DFT results

Zn7Al in C2/m, neutral Al vacancy, 32-atom cell
functional: r²SCAN+D3(BJ)
electronic DOS in a window of about ±0.4 eV centered on the Fermi energy: 0.292 states/eV per atom

CaYPd<sub>6</sub> in P-6m2, #187
functional: r²SCAN+SOC
electronic DOS in a window of about ±0.4 eV centered on the Fermi energy: 0.670 states/eV per atom

Fe<sub>2</sub>PtNi in I4/mmm, #139, V<sub>Pt</sub><sup>0</sup> defect, 32-atom cell
functional: r²SCAN+rVV10
remark: doubtful
M<sub>tot</sub> per cell: 56.69 μ_B

SrCuBi in R3m, (11-20) surface, 9.1 Å film
functional: PBEsol
specific surface energy: 0.70 J/m2

Ag1 O3 Se1, neutral V_O (3-fold site) in a sheet, 20 atoms per supercell
functional: r2SCAN
electronic DOS in a window of about ±0.4 eV centered on the Fermi energy: 0.365 states/eV per atom

CuAs<sub>2</sub>Se in P3m1, #156, Fe<sub>Cu</sub> defect, 1 in 9
functional: LDA
electronic DOS in a window of about ±0.4 eV centered on the Fermi energy: 0.486 states/eV per atom
spin polarization around the Fermi energy: 0.95 %
M<sub>tot</sub> per cell: 2.892 μ_B
maximum atom-resolved spin moment: 2.498 μ_B

Rh3Co4 in R3m, (11-20) surface, 5.2 Å film
functional: r2SCAN
electronic DOS in a window of about ±0.2 eV centered on the Fermi energy: 0.843 states/eV per atom
spin polarization around the Fermi energy: -56.18 %
maximum atom-resolved spin moment: 2.229 μ_B

LaRh<sub>2</sub>P<sub>2</sub> in Fmmm, #69, Te<sub>P</sub> defect (4-fold site), 1 in 12
functional: HSE06
electronic DOS in a window of about ±0.4 eV centered on the Fermi energy: 0.315 states/eV per atom

AlB<sub>2</sub>N<sub>2</sub>P in P3m1, #156
functional: rVV10
remark: doubtful: the k-mesh, or the interpolation on it, may be too coarse
electronic DOS in a window of about ±0.4 eV centered on the Fermi energy: 0.067 states/eV per atom

Mg<sub>4</sub>Y<sub>5</sub>Ag in P4/mmm, #123, La<sub>Y</sub> defect (site 3 of 3), 1 in 20
functional: PBEsol
electronic DOS in a window of about ±0.4 eV centered on the Fermi energy: 1.018 states/eV per atom

Ta7NbC8 in P2/m, Si substituting for C (site 4 of 4), 1 in 16
functional: HSE12s
electronic DOS in a window of about ±0.4 eV centered on the Fermi energy: 0.263 states/eV per atom

SnGe<sub>3</sub> in R3m, #160, (11-20)-oriented surface, 8.3 Å film, hydrogen-capped
functional: LDA
calculated band gap: 0.77 eV

Mn<sub>2</sub>As<sub>2</sub>O<sub>7</sub> in C2/m, #12, (110)-oriented surface, 10.4 Å film
functional: HLE17
remark: not the ground state
maximum atom-resolved spin moment: 4.679 μ_B

Y<sub>2</sub>Cr<sub>3</sub>FeCo<sub>2</sub>C<sub>2</sub> in Fmmm, #69
functional: PBEsol
remark: not the ground state
net spin moment: 0.49 Bohr magnetons per atom

FePt<sub>5</sub> in C2/m, #12
functional: SCAN+rVV10
remark: doubtful: it includes the strain energy of another functional's geometry
formation energy from the elements: -0.21 eV/atom

Tl2PtCl4Br2 in I4/mmm, (101) slab, 11.4 Å thick
functional: HSE06
mean nearest-neighbour distance: 2.578 Å
geometric slab thickness excluding atomic radii: 8.965 Å
minimum interatomic distance: 2.317 Å